Task: estimate the r2SCAN+rVV10 result for the reaction In-O + H2 → In-H + H-O of one molecule with one In-O bond in InGaZnO$_4$ with an amorphous structure (one representative 2.26 Å In–O bond, attacked In bonded to 6 O, leaving O bonded to 2 Zn and 2 In at 90°, 99° and 132° to the bond, before the molecule arrives) (remark: a learned potential made the glass).
Answer: net charge on the attacked In by Bader partitioning 1.92 e and net atomic charge of the leaving O from Bader analysis -1.27 e

Task: estimate the r2SCAN+rVV10 result for the reaction In-O + H2 → In-H + H-O of one molecule with one In-O bond in amorphous In2O3 (at one 2.11 Å bond picked as typical, with the attacked In bonded to 5 O, and the leaving O to 4 In at angles of 99°, 117° and 126° to the bond, with the molecule beside it, before it reacts) (remark: a learned potential made the glass; other bonds change too).
Answer: net charge on the attacked In by Bader partitioning 1.90 e, net atomic charge of the leaving O from Bader analysis -1.27 e, Bader charge on the attacking H atom of the molecule 0.08 e and partial charge (Bader) on the transferred H -0.09 e